DFT results

ZrO2 (amorphous), reaction Zr-O + NH3 → Zr-NH2 + H-O of one molecule with one Zr-O bond, single typical site: bond length 2.02 Å, Zr under attack with 7 O neighbors, departing O with 3 Zr neighbors and angles to the bond of 107° and 145° by transition-state theory on r2SCAN+rVV10 (remark: not checked against measurements; a learned potential made the glass; other bonds change too; includes the molecule's move from another atom, where it may react more easily; rough, as the saddle's unstable mode wasn't resolved; the attacked bond doesn't fully break; no tunnelling or back reaction) => log10 of the frequency factor in s⁻¹ at 25 °C, zero-point term included 14.0, log10 of the frequency factor in s⁻¹ at 400 °C, zero-point term included 13.6, log10 of the frequency factor in s⁻¹ at 900 °C, zero-point term included 13.5
organosilicate glass (SiCOH) in porous form (methyl:Si = 2:3, cell formula Si27C18O45H54), reaction Si-CH3 + H2O → Si-OH + CH4 of one molecule with one Si-CH3 bond, a single typical 1.84 Å bond between the attacked Si (bound to 3 O, 1 C) and the leaving C (bound to 3 H, 1 Si, angles to the bond 111°, 111°, 111°) by transition-state theory on r2SCAN+rVV10 (remark: not checked against measurements; the glass is a bond-switching model; no tunnelling or back reaction) => log10 of the frequency factor in s⁻¹ at 900 °C, zero-point term included 12.2
Si36O75H6 model of amorphous SiO2 with a 1:6 OH-to-Si ratio, reaction Si-O + NH3 → Si-NH2 + H-O of one molecule with one Si-O bond, for one 1.64 Å Si–O bond chosen for its low-energy transition state, attacked Si coordinated by 4 O, leaving O by 2 Si, Si–O–Si angle 120° by transition-state theory on r2SCAN+rVV10 (remark: not checked against measurements; the glass is a bond-switching model; no tunnelling or back reaction) => log10 of the frequency factor in s⁻¹ at 900 °C, zero-point term included 13.1
Si36N22C28H54 model of a-SiCN:H at 39 at% H, reaction Si-H + H2S → Si-SH + H2 of one molecule with one Si-H bond, at one Si–H bond of length 1.49 Å chosen for a low saddle-point energy, with nearest neighbours 1 H, 2 N and 1 C for the attacked atom and 1 Si for the leaving atom by transition-state theory on r2SCAN+rVV10 (remark: not checked against measurements; the glass is a bond-switching model; other bonds change too; no tunnelling or back reaction) => log10 of the frequency factor in s⁻¹ at 900 °C, zero-point term included 11.9
InGaZnO4 (amorphous), reaction In-O + H2O → In-OH + H-O of one molecule with one In-O bond, at one 2.27 Å bond picked as typical, with the attacked In bonded to 6 O, and the leaving O to 2 Ga, 1 Zn and 1 In at angles of 95°, 96° and 96° to the bond by transition-state theory on r2SCAN+rVV10 (remark: not checked against measurements; a learned potential made the glass; other bonds change too; includes the molecule's move from another atom, where it may react more easily; the attacked bond doesn't fully break; a higher saddle may lie on the way; no tunnelling or back reaction) => log10 of the frequency factor in s⁻¹ at 25 °C, zero-point term included 14.3, log10 of the frequency factor in s⁻¹ at 400 °C, zero-point term included 13.8, log10 of the frequency factor in s⁻¹ at 900 °C, zero-point term included 13.6
amorphous silicon nitride with 20 at.% incorporated H (SiN:H, simulated as Si44N62H26), reaction Si-H + H2S → Si-SH + H2 of one molecule with one Si-H bond, attack at Si bearing 1 H and 3 N, leaving H attached to 1 Si, at one 1.47 Å bond selected for a low-energy TS by transition-state theory on r2SCAN+rVV10 (remark: not checked against measurements; the glass is a bond-switching model; other bonds change too; no tunnelling or back reaction) => log10 of the frequency factor in s⁻¹ at 900 °C, zero-point term included 12.0
amorphous SiOCN containing 11 atomic percent hydrogen (modeled as Si40O40N18C10H14), reaction Si-O + H2O → Si-OH + H-O of one molecule with one Si-O bond, one bond selected for low ETS, r = 1.68 Å, θ(Si–O–Si) = 133°, nearest neighbors of attacked Si: 2 O and 2 C, of leaving O: 2 Si by transition-state theory on r2SCAN+rVV10 (remark: not checked against measurements; the glass is a bond-switching model; the attacked bond doesn't fully break; no tunnelling or back reaction) => log10 of the frequency factor in s⁻¹ at 900 °C, zero-point term included 13.3
TiO2 (amorphous), reaction Ti-O + H2 → Ti-H + H-O of one molecule with one Ti-O bond, single typical site: bond length 1.92 Å, Ti under attack with 6 O neighbors, departing O with 3 Ti neighbors and angles to the bond of 97° and 155° by transition-state theory on r2SCAN+rVV10 (remark: not checked against measurements; a learned potential made the glass; other bonds change too; reducing the cations instead may be far more favourable; the attacked bond doesn't fully break; no tunnelling or back reaction) => log10 of the frequency factor in s⁻¹ at 25 °C, zero-point term included 12.3, log10 of the frequency factor in s⁻¹ at 400 °C, zero-point term included 12.6, log10 of the frequency factor in s⁻¹ at 900 °C, zero-point term included 12.6
amorphous Al3O3N, reaction Al-O + H2O → Al-OH + H-O of one molecule with one Al-O bond, at one 1.85 Å bond picked for a low transition state, with the attacked Al bonded to 4 O and 1 N, and the leaving O to 3 Al at angles of 132° and 139° to the bond by transition-state theory on r2SCAN+rVV10 (remark: not checked against measurements; a learned potential made the glass; other bonds change too; includes the molecule's move from another atom, where it may react more easily; rough, as the saddle's unstable mode wasn't resolved; a higher saddle may lie on the way; no tunnelling or back reaction) => log10 of the frequency factor in s⁻¹ at 25 °C, zero-point term included 14.3, log10 of the frequency factor in s⁻¹ at 400 °C, zero-point term included 13.4, log10 of the frequency factor in s⁻¹ at 900 °C, zero-point term included 13.1
amorphous Si28B6P4O75 (BPSG, 3 B : 2 P : 14 Si), reaction B-O + HF → B-F + H-O of one molecule with one B-O bond, one representative bond, r = 1.36 Å, attacked atom B (neighbors O ×3), leaving atom O (neighbors B ×1, Si ×1, bond angle 124°) by transition-state theory on r2SCAN+rVV10 (remark: not checked against measurements; the glass is a bond-switching model; the attacked bond doesn't fully break; no tunnelling or back reaction) => log10 of the frequency factor in s⁻¹ at 900 °C, zero-point term included 12.1
Nb2O5 (amorphous), reaction Nb-O + H2O → Nb-OH + H-O of one molecule with one Nb-O bond, single typical site: bond length 1.91 Å, Nb under attack with 5 O neighbors, departing O with 2 Nb neighbors and a bond angle of 151° by transition-state theory on r2SCAN+rVV10 (remark: not checked against measurements; a learned potential made the glass; other bonds change too; includes the molecule's move from another atom, where it may react more easily; the attacked bond doesn't fully break; no tunnelling or back reaction) => log10 of the frequency factor in s⁻¹ at 25 °C, zero-point term included 14.1, log10 of the frequency factor in s⁻¹ at 400 °C, zero-point term included 13.4, log10 of the frequency factor in s⁻¹ at 900 °C, zero-point term included 13.1
a-SiC:H with 42 at.% H (modeled as Si40C44H60), reaction Si-H + H2O → Si-OH + H2 of one molecule with one Si-H bond, cleavage of one 1.49 Å bond chosen for a low-lying product, between an attacked Si bonded to 1 H and 3 C and a leaving H bonded to 1 Si by transition-state theory on r2SCAN+rVV10 (remark: not checked against measurements; the glass is a bond-switching model; no tunnelling or back reaction) => log10 of the frequency factor in s⁻¹ at 25 °C, zero-point term included 13.9, log₁₀ of the elementary-step rate constant in s⁻¹ once the molecule has reached the bond, at 400 °C -1.5, log10 of the number of reactions per bond per second at 400 °C when equilibrated with the gas at 1 bar -5.5, log10 of the frequency factor in s⁻¹ at 400 °C, zero-point term included 12.9, log₁₀ of the elementary-step rate constant in s⁻¹ once the molecule has reached the bond, at 900 °C 4.3, log10 of the number of reactions per bond per second at 900 °C when equilibrated with the gas at 1 bar -0.6